DFT results

ScHf4N4 [I4/m, No. 87], dilute Tl impurity; r²SCAN; heat of solution of Tl 4.05 eV; heat of solution of Tl at saturation 4.05 eV; change of volume by one atom of Tl 8.0 Å³